Fe incorporated on the Si sublattice in β-silicon carbide (-1 charge state with 5 unpaired e⁻) was studied in hybrid DFT (HSE06) (remark: its small supercell probably lowers the symmetry), where its interatomic separation r(Fe-C) for the 4 C atoms closest to Fe equals 2.00 angstrom and its k_stretch(Fe–C) for the 4 nearest C atoms equals 9.0 eV/Å².
Fe at an interstitial site in diamond (carbon) (charge state 0, 2 unpaired spins) was studied in DFT (r2SCAN), where its separation between iron and its 7th closest neighboring carbon atom equals 1.85 angstrom, its bond-stretching force constant k between Fe and its 7th closest C atom equals 16.8 eV/Å², its separation between iron and its 8th closest neighboring carbon atom equals 2.02 angstrom, its bond-stretching force constant k between Fe and its 8th closest C atom equals 9.0 eV/Å², its distance from Fe to each of its 9th through 10th closest C neighbors equals 2.04 angstrom and its Fe–C stretching force constant for the 9th to 10th nearest C atoms equals 8.4 eV/Å².